Calculated properties

compound; symmetry; method; result
hexagonal PdPtGe; P63mc; vdW-DF3-opt1; density of states N(E) averaged over approximately EF ± 0.2 eV 0.339 states/eV per atom
trigonal PtSnTe3S; P3m1; rVV10; "density of states N(E) averaged over approximately EF ± 0.2 eV 0.518 states/eV per atom; polycrystalline shear modulus in the Voigt-Reuss-Hill approximation 12.11 GPa; isotropic Young's modulus in the Voigt–Reuss–Hill (VRH) scheme 33.58 GPa; elastic constant C11 98.12 GPa; elastic constant C12 47.59 GPa; elastic constant C13 34.99 GPa"